First-principles data

CdO2Sn (space group P4/nmm, tetragonal) / DFT (LDA) / electron effective mass m* 0.59 mₑ
MgO2Zn (space group P-4m2, tetragonal), (110) plane strained biaxially by -1.6% / DFT (r2SCAN) / electron effective mass m* 0.29 mₑ
GeN8Si5 (space group Pm, monoclinic), (001) plane strained biaxially by +3% / DFT (PBEsol) / electron effective mass m* 0.48 mₑ
CdI2, sheet, -1% biaxial strain in its plane / PW91 / electron effective mass m* 0.49 mₑ
Li2S4SnSr (space group I-42m, tetragonal) / PBE+D3(BJ) / electron effective mass m* 0.73 mₑ
Ge4LiRb3 (space group Pnma, orthorhombic), in the K3LiGe4 lattice / PBE+D3(BJ) / electron effective mass m* 0.72 mₑ
B3GaN4 (space group Imm2, orthorhombic), at 3 GPa / GFN1-xTB (tight binding) / electron effective mass m* 0.67 mₑ
Al3B4N8Sc (space group Pm, monoclinic) / mBJ / electron effective mass m* 1.47 mₑ
LuAgS2 (space group I41/amd), +1.6% biaxial strain in the (100) plane, other dimensions held / DFT (PBEsol) / electron effective mass m* 0.25 mₑ
MoS2, sheet, +2.4% biaxial strain in its plane / DFT (PBE) / electron effective mass m* 0.40 mₑ
AlGa2O6Sc (space group Cm, monoclinic), (001) plane strained biaxially by +1.5% / DFT (LDA) / electron effective mass m* 0.36 mₑ
La2O6SiZn (space group P4/mmm, tetragonal) / DFT (PBEsol) / electron effective mass m* 0.56 mₑ
Lu4OS5 (space group Cm, monoclinic) / DFT (PBEsol) / electron effective mass m* 0.45 mₑ
Al2Zr2O7 (space group C2/m) / DFT (PBEsol) / electron effective mass m* 1.11 mₑ
Rb2Sn2O3 (space group R-3m), +1% biaxial strain in the (0001) plane / DFT (PBE) (remark: doubtful: the differences between the cells may be largely numerical noise or rounding) / electron effective mass m* 0.34 mₑ
CMg2Na2S (space group P4mm, tetragonal), (001) plane strained biaxially by +0.75% / DFT (PBEsol) / electron effective mass m* 0.17 mₑ
CdMg6Se2Te5 (space group R3m, rhombohedral) / DFT (LDA) / electron effective mass m* 0.16 mₑ
ZrGeSi2O8 (space group C2/m), +0.8% biaxial strain in the (001) plane / DFT (PBE) / electron effective mass m* 0.91 mₑ
HfSSe (space group P-3m1, trigonal), +3% biaxial (0001) strain at constant perpendicular cell length / DFT (LDA) / electron effective mass m* 0.52 mₑ
Al3InO6 (space group Cm, monoclinic) / DFT (PBEsol) / electron effective mass m* 0.32 mₑ
Mg5ZnSe6 (space group R3) / r2SCAN+D4 / electron effective mass m* 0.21 mₑ
calcite BLuO3, (0001) plane strained biaxially by +1% / PBE+D3(BJ) / electron effective mass m* 0.45 mₑ
O2Sn (space group P6_222, hexagonal), at 4 GPa / DFT (r2SCAN) / electron effective mass m* 0.39 mₑ; vs expt.: O2Sn (P42/mnm) at ambient pressure: electron mass = 0.3 m_e (density-of-states)
Na2LiS3 (space group Amm2) / DFT (r2SCAN) / electron effective mass m* 0.34 mₑ